{"formula": "reaction Ru(dmbd)(CO)3(g) + 3 HCHO(g) → Ru(s) + CH3CCH(g) + 3 C2H4(g) + 3 CO2(g)", "case": "dmbd: 2,3-dimethylbutadiene", "xc": "optB88-vdW//rev-vdW-DF2", "remark": "this method missed its lab check, putting depositions too far uphill", "reaction energy (electronic) [eV]": -0.32, "ΔG_rxn (200 °C, each gas at 1 bar) [eV]": -2.31, "ΔG_rxn (300 °C, each gas at 1 bar) [eV]": -2.71, "ΔG_rxn (400 °C, each gas at 1 bar) [eV]": -3.11}
{"formula": "reaction Mo(N(CH3)2)4(g) + 8 O2(g) → Mo(s) + 8 CO2(g) + 12 H2(g) + 2 N2(g)", "xc": "RPBE//rev-vdW-DF2", "remark": "this method missed its lab check, putting depositions too far uphill", "reaction energy (electronic) [eV]": -29.34, "ΔG_rxn (200 °C, each gas at 1 bar) [eV]": -38.99, "ΔG_rxn (300 °C, each gas at 1 bar) [eV]": -40.55, "ΔG_rxn (400 °C, each gas at 1 bar) [eV]": -42.13}
{"formula": "the reaction Rh(acac)3(g) + 3/2 BH3(g) → Rh(s) + 3/2 BH2OC(CH3)(CHC(CH3)(O))(g) + 3/2 Hacac(g)", "case": "Hacac: acetylacetone (enol), acac: acetylacetonate", "xc": "r²SCAN+rVV10//rev-vdW-DF2", "remark": "this method missed its lab check, putting depositions too far uphill", "reaction energy (electronic) [eV]": -3.22, "ΔG_rxn (200 °C, each gas at 1 bar) [eV]": -3.70, "ΔG_rxn (300 °C, each gas at 1 bar) [eV]": -3.81, "ΔG_rxn (400 °C, each gas at 1 bar) [eV]": -3.92}